DFT results

Q: What does PET-OMat, harmonic, on a structure that the potential relaxed and DFT didn't give for RbClO3 [R3m] (remark: without LO-TO splitting)?
A: The top zone-centre optical mode is 883 1/cm.

Measurements on KVO3 (Pbcm) find a formation enthalpy of -1170 kJ/mol (orthorhombic).
Q: What does PBE+D3 give for KVO3 [Pbcm]?
A: The formation enthalpy is -2.37 eV per atom.